r2SCAN+rVV10 predicts that C12H14Br2CdN2 (P21/c) has an occupation n_2p per N atom of 3.5, an occupied N 2p band centre relative to the VBM of -4.10 eV, an occupation n_1s per H atom of 0.7, an occupied H 1s band centre relative to the VBM of -5.44 eV, an occupation n_4d per Cd atom of 10 and an occupied Cd 4d band centre relative to the VBM of -6.78 eV.

HSE06 hybrid DFT gives 2H-CuInO2 (P63/mmc) a calculated band gap of 1.68 eV.

r2SCAN meta-GGA predicts that Ca8In2Pd (C2/m) has a formation energy of -0.39 eV atom⁻¹.

r2SCAN+rVV10 predicts that PdSn6Bi2 (P-62m) has a magnitude of the Bi quadrupole coupling constant of 279 MHz and a highest Bi NQR frequency of 46.5 MHz.

r2SCAN meta-GGA gives SrNiRhCu (R3m) a width of the photon-energy range with hyperbolic dispersion of 0.00 eV and an average interband ε₂ between 800 and 2500 nm of 32.

r2SCAN meta-GGA predicts that Cu4GaGe (Imma) has an occupation n_3d per Cu atom of 9.7, a Cu 3d-band center vs. EF (occupied states) of -3.52 eV, an occupation n_4s per Ga atom of 1.2, a Ga 4s-band center vs. EF (occupied states) of -7.28 eV, an occupation n_4p per Ga atom of 2.7 and a Ga 4p-band center vs. EF (occupied states) of -4.20 eV.

r2SCAN meta-GGA predicts that Bi3GaZr2 (P-4m2) has an optical dielectric constant (real part, 633 nm) of 14 and an Im(ε) at 633 nm of 20.

r2SCAN+rVV10 gives La3IrSb (Pnma) an occupation n_5s per Sb atom of 1.5, a Sb 5s-band center vs. EF (occupied states) of -9.31 eV, an occupation n_5p per Sb atom of 3.7 and a Sb 5p-band center vs. EF (occupied states) of -2.52 eV.